First-principles data

Crystal  System  Method  Remark  Segregation energy from a substitutional site in bulk NiAl (negative if bound) [eV]
Mo on the Al site at the coincidence interface between NiAl(110) and O-terminated α-quartz SiO2(0001)  solute at an Al site, 3.2 Å from the interface plane, 1.74 nm² of interface per solute atom, matching 15:8 surface unit cells, rotated 30°, SiO2 at 2.9% and 0.8% strain  DFT-r2SCAN  not checked against measurements; an idealized interface, with no sites tried inside the SiO2; the partner has distorted  -0.50